{"formula": "MnBe8Sn3Si4P16", "sg": "I-4, #82", "xc": "DFT-r2SCAN", "remark": "the magnetic order is undecided", "highest magnetic moment on any atom [μB]": 3.41, "Js [T]": 0.06, "abs(P(EF)) [%]": 100, "energy change from FM to the most stable non-FM ordering [meV per magnetic atom]": -2}
{"formula": "TaV", "sg": "Cmmm, #65", "xc": "DFT-r2SCAN", "highest magnetic moment on any atom [μB]": 1.21, "Js [T]": 0.00, "abs(P(EF)) [%]": 0.00, "energy change from FM to the most stable non-FM ordering [meV per magnetic atom]": -43}